Sc3N2 in P-3m1 by rev-vdW-DF2 -> density 3.87 g/cm³, energy above competing phases 5 meV/atom, states at Fermi level 0.32 per eV per atom
Sc5Ni2Bi in P4/mmm by r2SCAN+rVV10 -> density 5.80 g/cm³, cohesive energy 4.62 eV/atom, states at Fermi level 0.714 per eV per atom
α-quartz silica by r2SCAN -> density 2.63 g/cm³, energy above competing phases -390 meV/atom, cohesive energy 6.47 eV/atom; vs experiment: density 2.65 g/cm³ (α-quartz (low quartz)), cohesive energy 1851 kJ/mol (quartz, 0 K)
Ti4C3N in R-3m by r2SCAN -> density 5.03 g/cm³, energy above competing phases 6 meV/atom, cohesive energy 7.04 eV/atom, states at Fermi level 0.18 per eV per atom
BeSnN2 in Pna21 by r2SCAN -> density 5.89 g/cm³, energy above competing phases 57 meV/atom, cohesive energy 4.59 eV/atom
Fe8Co5B2 in I41/amd by r2SCAN -> density 7.95 g/cm³, energy above competing phases 11 meV/atom, cohesive energy 5.11 eV/atom, states at Fermi level 0.34 per eV per atom
Ti6Sn2N in I4/mmm by r2SCAN -> density 6.21 g/cm³, cohesive energy 5.09 eV/atom, states at Fermi level 0.541 per eV per atom
Ti3Mo5C3 in P4/mmm by r2SCAN -> density 7.71 g/cm³, energy above competing phases 70 meV/atom, cohesive energy 6.38 eV/atom, states at Fermi level 0.55 per eV per atom
Ti7SnO in P3m1 by r2SCAN -> density 5.45 g/cm³, energy above competing phases 61 meV/atom, cohesive energy 5.10 eV/atom, states at Fermi level 0.85 per eV per atom
Ta3C2 in Fddd by r2SCAN -> density 14.66 g/cm³, energy above competing phases 52 meV/atom, cohesive energy 8.48 eV/atom, states at Fermi level 0.45 per eV per atom
Sr2NF (strontium nitride fluoride) in I41/amd by r2SCAN -> density 4.57 g/cm³, energy above competing phases 17 meV/atom, cohesive energy 4.36 eV/atom
Zr6Re6AlSi5 in P-62c by r2SCAN -> density 10.44 g/cm³, energy above competing phases 24 meV/atom, cohesive energy 6.67 eV/atom, states at Fermi level 0.39 per eV per atom
NbP (niobium phosphide) in I41md by r2SCAN -> density 6.44 g/cm³, energy above competing phases -166 meV/atom, cohesive energy 6.02 eV/atom, states at Fermi level 0.05 per eV per atom; vs experiment: density 6.5 g/cm³ (tetragonal, 298 K)
Ta7C3 in P-3 by r2SCAN -> density 15.06 g/cm³, cohesive energy 8.42 eV/atom, states at Fermi level 0.504 per eV per atom
rhombohedral barium cyanamide by r2SCAN -> density 3.67 g/cm³, energy above competing phases 52 meV/atom, cohesive energy 5.69 eV/atom; vs experiment: BaCN2 (orthorhombic, Pn21a or Pnma): density 3.11 g/cm³ (single crystal, X-ray density, X-ray diffraction)
MnFe5Rh2 in Pn-3m by r2SCAN -> density 8.70 g/cm³, energy above competing phases 90 meV/atom, cohesive energy 4.79 eV/atom, states at Fermi level 0.61 per eV per atom
Th4SnO6 in I4/mmm by r2SCAN -> density 9.91 g/cm³, energy above competing phases 9 meV/atom, cohesive energy 7.55 eV/atom, states at Fermi level 0.06 per eV per atom
Sc4Ta2W2Co11 in R-3m by r2SCAN -> density 9.90 g/cm³, energy above competing phases 39 meV/atom, cohesive energy 5.44 eV/atom, states at Fermi level 0.78 per eV per atom
DyNi2Si in R-3m by r2SCAN -> density 8.13 g/cm³, energy above competing phases 28 meV/atom, states at Fermi level 0.47 per eV per atom
Y2Ti2Cu2O in I4/mmm by r2SCAN -> density 5.78 g/cm³, energy above competing phases 34 meV/atom, cohesive energy 5.05 eV/atom, states at Fermi level 0.15 per eV per atom
Th3GeO4 in P4/mmm by r2SCAN -> density 9.83 g/cm³, cohesive energy 7.44 eV/atom, states at Fermi level 0.046 per eV per atom
cubic gallium phosphide by r2SCAN -> density 4.13 g/cm³, energy above competing phases -459 meV/atom, cohesive energy 3.64 eV/atom; vs experiment: density 4.1 g/cm³ (zinc blende, direct measurement), cohesive energy 174 kcal/mol (zincblende)
CaMg2N2 (calcium magnesium nitride) in P-3m1 by r2SCAN -> density 2.96 g/cm³, energy above competing phases -48 meV/atom, cohesive energy 4.00 eV/atom
Bi2Re2O9 in I4/mmm by r2SCAN -> density 9.14 g/cm³, energy above competing phases 1 meV/atom, cohesive energy 5.09 eV/atom, states at Fermi level 0.16 per eV per atom
Pt2InSn in P-6m2 by r2SCAN -> density 12.77 g/cm³, energy above competing phases 1 meV/atom, cohesive energy 4.88 eV/atom, states at Fermi level 0.34 per eV per atom
YNi2Si2 in P4/nmm by r2SCAN -> density 5.93 g/cm³, energy above competing phases -59 meV/atom, cohesive energy 5.42 eV/atom, states at Fermi level 0.50 per eV per atom
Mn2FeB2 in I-4m2 by r2SCAN -> density 6.88 g/cm³, energy above competing phases 35 meV/atom, cohesive energy 5.04 eV/atom, states at Fermi level 0.36 per eV per atom
TaN in P-62m by r2SCAN -> density 14.25 g/cm³, energy above competing phases -108 meV/atom, cohesive energy 7.73 eV/atom, states at Fermi level 0.08 per eV per atom; vs experiment: density 13800 kg/m³, or 13.8 g/cm³ (ε, hexagonal), cohesive energy 7.8 eV per atom (hexagonal, atomization enthalpy at 298 K, thermochemical cycle)
SrPbCdO4 in Pmc21 by r2SCAN -> density 7.88 g/cm³, energy above competing phases 4 meV/atom, cohesive energy 4.17 eV/atom
KY4CoNi2C9 in Pmn21 by PBEsol -> density 4.74 g/cm³, energy above competing phases 102 meV/atom, states at Fermi level 0.28 per eV per atom
CsK2YNb2O8 in P-3m1 by r2SCAN -> density 3.95 g/cm³, energy above competing phases 7 meV/atom, cohesive energy 5.86 eV/atom
Hf5ZnB8 in R-3m by r2SCAN -> density 11.08 g/cm³, cohesive energy 6.85 eV/atom, states at Fermi level 0.153 per eV per atom